We ran HSE06 on Hf_Al in B2 ruthenium monoaluminide (space group #221) (1 in 16) and found that its density of states within about 0.4 eV of the Fermi level is 0.600 states/eV per atom.

When TiZr2Ge2 (space group #127) is calculated with r2SCAN, the density of states within about 0.4 eV of the Fermi level is 0.799 states/eV per atom.

When Sn2MnHf6 (space group #189) is calculated with PBEsol, the density of states within about 0.4 eV of the Fermi level is 0.889 states/eV per atom.

We ran r2SCAN on Sn substituting for Si (4-fold site) in Ca2CuZn4Si3 (space group C222) (1 in 9) and found that its density of states within about 0.4 eV of the Fermi level is 0.244 states/eV per atom.

When Pd_Cu^{×} in ordered ZrPdCuGa0.5Al0.5 (space group #115) (32-atom cell) is calculated with r2SCAN, the density of states within about 0.4 eV of the Fermi level is 0.416 states/eV per atom.

We ran PBEsol on Ca_La in AgLa2F8 (space group #12) (1 in 6) and found that its density of states within about 0.4 eV of the Fermi level is 0.223 states/eV per atom.

When IrTa3 (space group #223) is calculated with PBEsol, the density of states within about 0.4 eV of the Fermi level is 0.570 states/eV per atom.

When Co3FeB4 (space group #6) is calculated with r²SCAN+rVV10, the density of states within about 0.4 eV of the Fermi level is 0.450 states/eV per atom, the spin polarisation near the Fermi level is -24.12 % and the largest spin moment on one atom is 1.717 μB.

We ran r²SCAN+SOC on Va_Ta^{×} in TaTiB3 (space group #63) (50-atom cell) and found that its density of states within about 0.4 eV of the Fermi level is 0.205 states/eV per atom.

When NbTiPb2O6 (space group #123) is calculated with r2SCAN, the density of states within about 0.4 eV of the Fermi level is 0.266 states/eV per atom.

When Pt5Pd (space group P4/mmm) is calculated with PBEsol, the density of states within about 0.4 eV of the Fermi level is 1.575 states/eV per atom.

When ordered Ag3In0.25Al0.75 (space group #123) is calculated with TM (remark: doubtful), the density of states within about 0.4 eV of the Fermi level is 0.324 states/eV per atom.

When Cl_Br in AuSe6Br2 (space group #2) (1 in 6) is calculated with HSE06+D3(BJ) (remark: doubtful: the average over energy may be far from the value at the Fermi level itself, and can even change the other way), the density of states within about 0.4 eV of the Fermi level is 0.280 states/eV per atom.

When Ir_Nb (6-fold site) in Nb3Si2 (space group #127) (16.7% Ir) is calculated with HSE06 (remark: doubtful: the average over energy may be far from the value at the Fermi level itself, and can even change the other way), the density of states within about 0.4 eV of the Fermi level is 0.453 states/eV per atom.

We ran r2SCAN on HfNiAs2 (space group #62) and found that its density of states within about 0.4 eV of the Fermi level is 0.453 states/eV per atom.

We ran HSE06 on YMn2Ge2 (space group I4/mmm) and found that its density of states within about 0.4 eV of the Fermi level is 0.254 states/eV per atom, its spin polarisation near the Fermi level is -26.19 % and its largest spin moment on one atom is 4.079 μB. In experiments on YMn2Ge2 (I4/mmm), the ordered moment is 2.95 μB (for Mn).

We ran PBEsol on Va_Si^{×} (site 4 of 4) in TaSi2C3 (space group #8) (36-atom cell) (remark: doubtful: the cell isn't fully relaxed) and found that its density of states within about 0.4 eV of the Fermi level is 0.170 states/eV per atom.

We ran SCAN on Zr3O2 (space group #167) and found that its density of states within about 0.4 eV of the Fermi level is 0.265 states/eV per atom.

We ran r2SCAN on Zn3IrNi2La3 (space group #174) and found that its density of states within about 0.4 eV of the Fermi level is 0.626 states/eV per atom and its energy of mixing from LaIrZn and LaNiZn in the P-62m structure is -7.767 meV/atom.

We ran r²SCAN+rVV10+SOC on Ta5V5Si6 (space group Amm2) and found that its density of states within about 0.4 eV of the Fermi level is 0.618 states/eV per atom.

When Ga6IrRuBa2 (space group #225) is calculated with LDA, the density of states within about 0.4 eV of the Fermi level is 0.365 states/eV per atom.

We ran PBEsol on Si_Ga^{×} in Ga2V5Si (space group #69) (32-atom cell) and found that its density of states within about 0.4 eV of the Fermi level is 0.599 states/eV per atom.

We ran PBEsol on Va_Pd^{×} in GaZnPd2Sr (space group #119) (25-atom cell) and found that its density of states within about 0.4 eV of the Fermi level is 0.450 states/eV per atom.

We ran r2SCAN on P_N (site 4 of 5) in Zr6HfC2N5 (space group #44) (1 in 10) and found that its density of states within about 0.4 eV of the Fermi level is 0.277 states/eV per atom.

We ran HISS on Al4CuNi3 (space group #229) and found that its density of states within about 0.4 eV of the Fermi level is 0.228 states/eV per atom.

When Va_Se^{×} (site 1 of 5) in Pd4HfTe5Se5 (space group #156) (45-atom cell) is calculated with r²SCAN+rVV10, the density of states within about 0.4 eV of the Fermi level is 0.414 states/eV per atom.

When Rh_Nb in L10 IrNb (12.5% Rh) is calculated with OFR2, the density of states within about 0.4 eV of the Fermi level is 0.793 states/eV per atom.

We ran rMS-RPBEl on Ir3Hf2Sc2 (space group #12) and found that its density of states within about 0.4 eV of the Fermi level is 0.370 states/eV per atom.

We ran SCAN+rVV10 on Ga2PdPt3Y2 (space group #156) and found that its density of states within about 0.4 eV of the Fermi level is 0.476 states/eV per atom.

When CsCl-type RhIn (space group Pm-3m) is calculated with r²SCAN+rVV10, the density of states within about 0.4 eV of the Fermi level is 0.488 states/eV per atom.

We ran mBEEF on CsCl-type rhodium aluminide and found that its density of states within about 0.4 eV of the Fermi level is 0.319 states/eV per atom.

When Se_S^{×} (next to 2 Mo and 1 Nb) in MoNbS2Se2 (space group #2) (24-atom cell) is calculated with r2SCAN, the density of states within about 0.4 eV of the Fermi level is 0.500 states/eV per atom.